First-principles data

Li₂SiO₃ (space group Cmc2₁)
functional: DD-r2SCANH
calculated electronic band gap: 9.78 eV

CsAg3HgTe3 (space group Cmme)
functional: HSE06
calculated electronic band gap: 0.32 eV

Li₄BiSe₂Br₃ (space group R3̄m)
functional: HSE06
calculated electronic band gap: 2.20 eV

Ti₃Mo₂Al₃ (space group Pn3̄m)
functional: PBE
calculated electronic band gap: 0.00 eV

CuSeS (space group P2₁3)
functional: HSE06
calculated electronic band gap: 0.00 eV
observed: CuSeS (phase not stated): band gap 0 eV (a metal, no gap)

La₂ThSnTe₃ (space group Cc)
functional: HSE06
calculated electronic band gap: 0.00 eV

Rb₂Al₂Sb₂O₇ (space group P3̄m1)
functional: HSE06
calculated electronic band gap: 4.59 eV

LiBaSF (space group P4/nmm)
functional: an optimally tuned hybrid with spin-orbit coupling
calculated electronic band gap: 5.69 eV

Na₃Li₇S₅ (space group Cm)
functional: r2SCAN+rVV10
calculated electronic band gap: 3.75 eV

BaAc₂P₂ (space group P4/nmm)
functional: PBE
calculated electronic band gap: 0.00 eV

Li₄MnO₃ (space group Imm2)
functional: r2SCAN
calculated electronic band gap: 2.29 eV

Cd₂TeSe (space group R3m)
functional: r2SCAN+rVV10
calculated electronic band gap: 0.62 eV